First-principles data

Formula  Space group  System  Theory  Remark  Mean electron mass [electron masses]  measured
Sc₂VPO₈  I4̄m2  under 3 GPa pressure  PBEsol  -  1.52  -
ZrW₂Se₈  P3̄m1  -  r2SCAN+rVV10  doubtful  0.71  -
niobium oxide tribromide  Aem2  -  r²SCAN  -  2.58  -
InSeO₃F  P1̄  -  AM05  -  0.78  -
SnS  P21/m  on the lattice of SnSe  M06-SX  -  0.23  unstrained SnS (Pnma): electron mass 0.45 m_e (density-of-states, approximate)
B6As  R-3m  +2.25% shear strain between [0001] and [11-20]  PBEsol  -  0.33  -
NaAgS  Cmme  -  TASK  -  0.41  -
AgAlGeS4  P1  -  TASK  -  1.55  -
Na₂HgGeS₄  I4̄2m  -  optPBE-vdW  -  0.22  -
Sn4H6Cl10Si4  P-1  -  r2SCAN+D3(BJ)  -  1.11  -
hafnium(IV) selenide  Pca2₁  -  HSE06  -  0.85  -
C₉Fe₃O₉Te₂  P1̄  -  r2SCAN+rVV10+SOC  doubtful  5.11  -